Simulation summary

[r²SCAN] Gd3 O12 Tl5 (P-3m1): V/N = 15.3 Å^3/atom
[r²SCAN] F3 In1 Ta1 (Cmm2): calculated density = 6.25 g/cm^3, energy relative to the most stable decomposition products = 51 meV per atom, cohesive energy of the solid = 5.05 eV atom⁻¹, total density of states (TDOS) at EF = 0.19 per eV per atom
[PET-MAD, harmonic, on a structure that the potential relaxed and DFT didn't] Ba1 Ta3 Zn5 (P-6m2): lowest Γ-point optical phonon frequency from a machine-learned potential (negative if imaginary) = 7 cm^-1, MLIP highest zone-center phonon frequency without the non-analytical correction = 312 cm^-1, minimum phonon frequency over cell-doubling q-points with a machine-learned interatomic potential (negative values denote imaginary frequencies) = -7 cm^-1, phonon ω_max (MLIP) = 312 cm^-1
[r²SCAN] In2 Ni1 Pd5 (P4/nmm): net magnetic moment μ = 0.00 μ_B/atom
[r²SCAN] Ag6 K1 La1 O12 Sc3 Ta1 (P312): V/N = 15.4 Å^3/atom
[r2SCAN+rVV10] Mn1 Te3 Y1 (P4/nmm): largest atomic magnetic moment = 4.17 μB, μ_0M_s = 0.00 T, unsigned degree of spin polarisation at EF = 0.00 %, FM stabilisation energy against the most favourable competing order = -351 meV per magnetic atom
[r2SCAN+rVV10] B1 C7 Rb1 (P-6m2): ΔEf = -0.12 eV atom⁻¹
[r²SCAN] NiBe (P213), (210) surface, no spin: E_surf = 2.40 J m⁻²